[PBEsol+DMFT] Au1 Rh1 S2 [P63/mmc]: computed band gap = 0.9 eV
[WC] Cu1 Ir2 Zn5 [I4/mmm]: computed band gap = 0.0 eV
[DFT (LDA)] Mg1 S1 Se1 Zn1 [Pm]: volume = 22 A^3/atom
[hybrid DFT (HSE06)] Ni1 Pt5 Zn4 [P4/mmm] (remark: doubtful): volume = 14 A^3/atom
[DFT (r2SCAN)] As2 Co2 Y1 [I4/mmm]: bulk modulus B0 = 130 GPa
[rSCAN] Ba1 O6 Sc2 Sn1 [P4/mmm]: density of states N(E) averaged over approximately EF ± 0.2 eV = 0.610 states/eV per atom
[DFT (r2SCAN)] F6 Pd1 Sn1 [R-3m] (remark: doubtful: the cell is unstable against strain in DFT): elastic tensor component C11 = 50.47 GPa, elastic tensor component C12 = 90.39 GPa, elastic tensor component C13 = 52.76 GPa, elastic tensor component C33 = 147.8 GPa, elastic tensor component C44 = 21.37 GPa
[PET-OMat-S (machine-learned potential)] Al8 As1 N2 P4 Sb1 [Fmm2], uniaxial ε_[001] = +4.5%, ε⊥ = 0: ΔE vs. the undeformed cell = 13.09 meV per atom, uniaxial stress σ (positive in tension) = 4.795 GPa
[MS2] Cl3 Ge1 Rb1 [Pmn21] (remark: doubtful: it includes the strain energy of another functional's geometry): ΔEf = -1.3 eV per atom
[HISS] Gd4PtHg2Ga [Pmmm], -0.75% uniaxial strain along [010]: computed band gap = 0.0 eV
[DFT-PBEsol] CaHF [P4222]: volume = 13 A^3/atom
[DFT-PBEsol] Al1 Ga1 Sb2 [R3m]: electron effective mass = 0.03 m_e
[PET-OMat-S (machine-learned potential)] MoSi2-type Cr2Al, +1% uniaxial deformation along [001]: volume = 13 A^3/atom
[rev-vdW-DF2] PSF3 [Pmn21], at 8 GPa: hole conductivity effective mass (directional harmonic mean) = 1.384 m_e
[DFT (r2SCAN)] HfIrSb [P42/mmc]: calculated density = 12.76 g/cc, mean distance to the closest neighbouring atom = 2.752 Å
[PET-OMat-S+D3(BJ) (machine-learned potential)] Na5 Np1 O6 [C2/m], +2.25% biaxial strain in (100), no Poisson relaxation: ΔE vs. the undeformed cell = 5.524 meV per atom, average in-plane normal stress (+ tensile, − compressive) = 2.949 GPa
[rVV10] C10Br8 [P21/c]: hole conductivity effective mass (directional harmonic mean) = 1.542 m_e, GH = 4.57 GPa, VRH-averaged elastic modulus E = 12.38 GPa, isotropic Poisson ratio (VRH) = 0.355
[M06] O5 Ta2 [P-1]: computed band gap = 5.6 eV; vs measured: O5 Ta2 (phase not stated): band gap = 4.0 eV
[DFT (LDA)] Al2 As5 Ga2 In3 Sb2 [Cm]: computed band gap = 0.0 eV
[DD-RSH-CAM] H8 N2 Si2 [P21/c]: computed band gap = 6.0 eV
[DFT (r2SCAN)] Al3 In2 Sb7 Sc2 [Cm]: density of states N(E) averaged over approximately EF ± 0.4 eV = 0.423 states/eV per atom
[DFT (r2SCAN)] Hf1 Ta2 W8 [C2/m], +1.5% uniaxial deformation along [001]: a-axis length = 16.36 Å, lattice parameter b = 3.185 Å, unit-cell parameter c = 7.318 Å, calculated density = 18.21 g/cc, mean distance to the closest neighbouring atom = 2.748 Å, minimum first-shell distance around Ta = 2.725 Å
[SevenNet-l3i5 (machine-learned potential)] TiZnCd2 [P4/mmm]: GH = 24.44 GPa, VRH-averaged elastic modulus E = 66.33 GPa, elastic tensor component C11 = 95.68 GPa, elastic tensor component C12 = 67.74 GPa, elastic tensor component C13 = 66.29 GPa, elastic tensor component C33 = 104.6 GPa
[DFT-PBEsol] Ca6 In2 O1 [Fm-3m], +1% isotropic strain within the (110) plane: volume = 27 A^3/atom